Calculated properties

CoAl (Pm-3m), in compression along [111], other stresses relaxed / r²SCAN / σ_true (compression positive) at compressive strain ε = 0.8%: 3.22 GPa / σ_true (compression positive) at compressive strain ε = 2%: 8.50 GPa / σ_true (compression positive) at compressive strain ε = 4%: 18.6 GPa / σ_true (compression positive) at compressive strain ε = 6%: 30.5 GPa / σ_true (compression positive) at compressive strain ε = 8%: 44.3 GPa / σ_true (compression positive) at compressive strain ε = 10%: 60.5 GPa
TaAl3 (I4/mmm), D022 structure, in compression along [001], other stresses relaxed / r²SCAN / σ_true (compression positive) at compressive strain ε = 12%: 34.3 GPa / σ_true (compression positive) at compressive strain ε = 14%: 35.6 GPa / σ_true (compression positive) at compressive strain ε = 15%: 34.8 GPa / σ_true (compression positive) at compressive strain ε = 16%: 33.7 GPa
InAs (F-43m), in compression along [111], other stresses relaxed / RPBE (remark: past the first instability in r2SCAN) / σ_true (compression positive) at compressive strain ε = 20%: 11.7 GPa / σ_true (compression positive) at compressive strain ε = 22%: 11.8 GPa / σ_true (compression positive) at compressive strain ε = 23%: 11.6 GPa / σ_true (compression positive) at compressive strain ε = 24%: 10.8 GPa
NbAl3 (I4/mmm), D022 structure, in compression along [100], other stresses relaxed / r²SCAN (remark: past the first instability in r2SCAN) / σ_true (compression positive) at compressive strain ε = 12%: 24.0 GPa / σ_true (compression positive) at compressive strain ε = 13%: 23.9 GPa / σ_true (compression positive) at compressive strain ε = 14%: 21.5 GPa